| crystal | case | method | remark | harmonic vibrational frequency [cm^-1] |
|---|---|---|---|---|
| otherwise H-covered Si(001)-2×1 | gain peak (mostly the Sb-H stretch of SbH2 bonded to Ge) in the infrared difference spectrum (after less before, reacting groups only, field normal to the surface, 20 cm-1 line width) of the step SbH3(g) → SbH2* + H* (at the two atoms of one dimer (bare Ge and bare Ge)), 2.4 nm² cell | r²SCAN+rVV10 | the product may have lower forms | 1933 |